First-principles data

| Formula | Space group | System | Method | Remark | Result | expt. |
|---|---|---|---|---|---|---|
| tetragonal Cr3Hf2N5 | I4/mmm, No. 139 | - | PET-OMat-S (machine-learned potential) | not the ground state | heat of formation -0.97 eV per atom | - |
| orthorhombic Ga3PAsSb | Imm2, No. 44 | uniaxially strained by +1.2% along [001] | GGA-PBEsol | - | cell volume per atom 23.7 A^3/atom | - |
| ideal β-cristobalite GeO2 | Fd-3m, No. 227 | - | MACE-MPA-0+D3(BJ) (machine-learned potential) | - | heat of formation -1.67 eV per atom | GeO2 (phase not stated): formation enthalpy = -580 kJ/mol, or -2.004 eV/atom (298 K) |
| 3R-MoS2 | - | ε_biax = -3% in the (0001) plane | non-SCC DFTB+LJ (tight binding) | - | theoretical lowest direct bandgap 2.681 eV | - |
| tetragonal Y2SiWO8 | I-4, No. 82 | uniaxially strained by +1% along [001] | PET-OMat-S (machine-learned potential) | - | elastic strain energy 0.641 meV per atom; uniaxial stress (+ tensile, − compressive) 1.732 GPa | - |
| tetragonal Ga2NaKTe4 | I422, No. 97 | uniaxially strained by -1% along [110] | MACE-MPA-0 (machine-learned potential) | without LO-TO splitting | maximum zone-center phonon frequency (no LO-TO splitting) 208 1/cm | - |
| hexagonal BiInNi3 | P-6m2, No. 187 | - | DFT-LDA | without LO-TO splitting | maximum zone-center phonon frequency (no LO-TO splitting) 271 1/cm | - |
| orthorhombic AlTiAs | Fdd2, No. 43 | - | GGA-PBE | - | theoretical electronic band gap 0.00 eV | - |
| rhombohedral ReSSe | R3m, No. 160 | - | PBE+D3(BJ) | - | incompressibility 57 GPa | - |
| orthorhombic Sn8AuPd | C222, No. 21 | uniaxially strained by +0.8% along [010] | GGA-PBEsol | - | a-axis lattice constant 6.445 Å; unit cell dimension b 11.60 Å; lattice parameter c 6.483 Å; mass per unit volume 8.585 g/cm³; average nearest-neighbor distance 2.795 Å; shortest Au–neighbor distance in the first coordination shell 2.854 Å | - |
| orthorhombic NbTa2VO8 | Cmm2, No. 35 | +2% (001) biaxial strain, out-of-plane dimension fixed | GGA-PBEsol | - | average nearest-neighbor distance 2.019 Å; shortest O–neighbor distance in the first coordination shell 1.995 Å; first-shell O bond distance (max.) 2.123 Å | - |
| monoclinic V2O5 | Cm, No. 8 | - | r²SCAN | doubtful | m_e* 4.31 m₀ | - |
| 4H-Ge | P63/mmc | +2.4% biaxial strain in the (0001) plane | TPSS | - | average in-plane stress (σ_xx + σ_yy)/2 (tensile > 0) 3.203 GPa | - |
| ZrHfSiGeTe8 | - | atomically thin sheet, uniaxial strain ε_xx = +2%, x ∥ shortest lattice vector | HSE06@PBE | - | electron affinity χ 3.75 eV | - |
| monoclinic FeMnB8 | P2/m, No. 10 | shear strain of +2.25% between the [100] and [010] directions | GGA-PBE | - | average nearest-neighbor distance 1.768 Å; shortest B–neighbor distance in the first coordination shell 1.706 Å; first-shell B bond distance (max.) 2.156 Å | - |
| cubic In4Sb3P | P-43m, No. 215 | +1.5% axial strain along [110] at fixed cross-section | MACE-MPA-0+D3(BJ) (machine-learned potential) | - | elastic strain energy 1.729 meV per atom; uniaxial stress (+ tensile, − compressive) 1.127 GPa | - |
| GaAlN2 | P4/mmm | - | r²SCAN | - | softest optical mode frequency at q = 0 (negative if unstable) 234.2 1/cm | - |
| trigonal PbSi5 | P3m1, No. 156 | - | GGA-PBEsol | - | heat of formation 0.24 eV per atom | - |
| NaGeNO | Pca21 | +3% shear strain between [001] and [010] | GGA-PBEsol | - | elastic strain energy 1.548 meV per atom; tangential stress 1.252 GPa | - |
| rhombohedral Ba2NI | R-3m, No. 166 | - | SevenNet-0 (machine-learned potential) | - | incompressibility 36 GPa | - |
| trigonal ZnCd3Se4 | P3m1, No. 156 | uniaxially strained by +1.5% along [11-20] | HSE | - | theoretical lowest direct bandgap 1.677 eV | - |
| rhombohedral ZrHfSnSrO6 | R3m, No. 160 | - | r²SCAN0 | - | theoretical electronic band gap 5.42 eV | - |
| trigonal SnSiC2 | P3m1, No. 156 | - | GGA-PBEsol | - | heat of formation 0.41 eV per atom | - |
| monoclinic AlSc6N7 | C2/m, No. 12 | - | SevenNet-l3i5 (machine-learned potential) | without LO-TO splitting | maximum zone-center phonon frequency (no LO-TO splitting) 667 1/cm | - |